{"compound": "diamond cubic Si", "space_group": "Fd-3m", "system": "Al on Si's site next to interstitial Fe, in its lowest form at each charge", "method": "HSE06", "formation enthalpy change ΔHf of the defect (q = +1, EF = E_VBM) at -1.5% hydrostatic volumetric strain [meV]": 106, "formation enthalpy change ΔHf of the defect (q = +1, EF = E_VBM) at +1.5% hydrostatic volumetric strain [meV]": -103, "strain-induced change in formation energy of the defect in charge state +1 with the Fermi level at the valence band maximum, most favourable orientation, (001) biaxial strain of -2% [meV]": 257, "strain-induced change in formation energy of the defect in charge state +1 with the Fermi level at the valence band maximum, most favourable orientation, (001) biaxial strain of +2% [meV]": -16, "strain-induced shift in formation energy for the lowest-energy defect orientation, uniaxial stress along [110], -1% strain, q = +1, EF = E_VBM [meV]": 95, "strain-induced shift in formation energy for the lowest-energy defect orientation, uniaxial stress along [110], +1% strain, q = +1, EF = E_VBM [meV]": -17}
{"compound": "CuAu-I ordered InGaAs2", "space_group": "P-4m2, #115", "system": "(Si_In–V_Ga) defect complex, ordered alloy, lowest-energy configuration for each charge state", "method": "HSE06", "remark": "not checked against measurements", "formation enthalpy change ΔHf of the defect (q = -2, EF = E_VBM) at -1.5% hydrostatic volumetric strain [meV]": -190, "formation enthalpy change ΔHf of the defect (q = -2, EF = E_VBM) at +1.5% hydrostatic volumetric strain [meV]": 167, "change in defect formation energy at -2% biaxial strain in the (001) plane for charge state -2, with the Fermi level at the VBM [meV]": -373, "change in defect formation energy at +2% biaxial strain in the (001) plane for charge state -2, with the Fermi level at the VBM [meV]": 194, "change in defect formation energy at -1% strain under uniaxial stress along [100] of the tetragonal cell for charge state -2, most favorable orientation, Fermi level at the VBM [meV]": -161, "change in defect formation energy at +1% strain under uniaxial stress along [100] of the tetragonal cell for charge state -2, most favorable orientation, Fermi level at the VBM [meV]": 0}
{"compound": "rutile SnO2", "system": "(Ga_Sn–H_i) defect complex, lowest formation energy configuration for each q", "method": "HSE06", "remark": "the supercell may bias an open shell's anisotropy; not checked against measurements", "formation enthalpy change ΔHf of the defect (q = +1, EF = E_VBM) at -1.5% hydrostatic volumetric strain [meV]": -21, "formation enthalpy change ΔHf of the defect (q = +1, EF = E_VBM) at +1.5% hydrostatic volumetric strain [meV]": 11, "change in defect formation energy at -2% biaxial strain in the (001) plane for charge state +1, with the Fermi level at the VBM [meV]": -20, "change in defect formation energy at +2% biaxial strain in the (001) plane for charge state +1, with the Fermi level at the VBM [meV]": -62, "strain-induced shift in formation energy for the lowest-energy defect orientation, uniaxial stress along [100], -1% strain, q = +1, EF = E_VBM [meV]": -22, "strain-induced shift in formation energy for the lowest-energy defect orientation, uniaxial stress along [100], +1% strain, q = +1, EF = E_VBM [meV]": -26}
{"compound": "wurtzite GaN", "space_group": "P63mc", "system": "Sb on Ga's site, in its lowest form at each charge", "method": "HSE06", "remark": "not checked against measurements", "formation enthalpy change ΔHf of the defect (q = +1, EF = E_VBM) at -1.5% hydrostatic volumetric strain [meV]": 188, "formation enthalpy change ΔHf of the defect (q = +1, EF = E_VBM) at +1.5% hydrostatic volumetric strain [meV]": -183, "change in defect formation energy at -2% biaxial strain in the (001) plane for charge state +1, with the Fermi level at the VBM [meV]": 367, "change in defect formation energy at +2% biaxial strain in the (001) plane for charge state +1, with the Fermi level at the VBM [meV]": -306, "change in defect formation energy at -1% strain under uniaxial stress along [100], charge state +1, Fermi level at the VBM [meV]": 100, "change in defect formation energy at +1% strain under uniaxial stress along [100], charge state +1, Fermi level at the VBM [meV]": -44}